NiCoPtSi6 (Imm2, orthorhombic) was studied in DFT-LDA, where its calculated density equals 6.561 g/cm³, its avg. NN distance r_NN equals 2.316 Å, its a-axis lattice constant equals 3.827 Å, its unit-cell parameter b equals 5.548 Å, its c-axis lattice parameter equals 11.47 Å and its average of the 8 shortest interatomic distances from the Pt site equals 2.462 Å.
Within DFT (PBEsol), ZnCdS2 (P-4m2, tetragonal) is found to have a calculated density of 4.592 g/cm³, an avg. NN distance r_NN of 2.382 Å, an a-axis lattice constant of 3.932 Å, a c-axis lattice parameter of 5.657 Å and an average of the 4 shortest interatomic distances from the S site of 2.425 Å.
tungsten mononitride (WN) (P6_3/mmc, hexagonal) was studied in DFT (PBEsol), where its calculated density equals 16.37 g/cm³, its avg. NN distance r_NN equals 2.172 Å, its a-axis lattice constant equals 2.881 Å, its c-axis lattice parameter equals 5.585 Å and its minimum distance from W to any other atom equals 2.172 Å. Experimentally, WN (phase not stated) has a density of 15940 kg/m³, or 15.94 g/cm³.
Within r2SCAN meta-GGA, Al6O (R-3m, rhombohedral) is found to have a calculated density of 1.966 g/cm³, an avg. NN distance r_NN of 2.120 Å, an a-axis lattice constant of 7.373 Å, a c-axis lattice parameter of 19.14 Å and an average first-shell bond length around the Al site of 2.539 Å.
Within DFT (PBEsol), sodium metatantalate (NaTaO3) (R3c, rhombohedral) is found to have a calculated density of 7.058 g/cm³, an a-axis lattice constant of 5.492 Å, a c-axis lattice parameter of 13.61 Å and an average of the 6 shortest interatomic distances from the Ta site of 1.981 Å. When NaTaO3 (perovskite type, Pnma) is measured, the density is 7.119 g/cm³ (X-ray cell volume).
C15 Al2Lu ((001) in-plane biaxial strain of +1.5%) was studied in DFT (PBE), where its calculated density equals 6.360 g/cm³, its avg. NN distance r_NN equals 2.907 Å, its shortest Lu nearest-neighbour distance equals 3.209 Å, its longest Lu–neighbour distance in the first coordination sphere equals 3.386 Å and its out-of-plane strain normal to (001) equals -0.615 %. Experimentally, unstrained Al2Lu (Fd-3m) has a density of 6.552 g/cm³ (X-ray density).
Within rVV10, tin dichloride (SnCl2) (P-3m1, trigonal) is found to have a calculated density of 3.515 g/cm³, an avg. NN distance r_NN of 2.898 Å, an a-axis lattice constant of 4.289 Å, a c-axis lattice parameter of 5.624 Å and an average of the 6 shortest interatomic distances from the Sn site of 2.898 Å. When SnCl2 (orthorhombic, Pnma) is measured, the density is 3.95 g/cm³ (298 K).
YAl2BN4 (Pm) was studied in DFT (PBE), where its calculated density equals 3.538 g/cm³, its avg. NN distance r_NN equals 1.717 Å, its a-axis lattice constant equals 5.477 Å, its unit-cell parameter b equals 3.373 Å, its c-axis lattice parameter equals 5.637 Å and its β (conventional cell) equals 109.1 deg.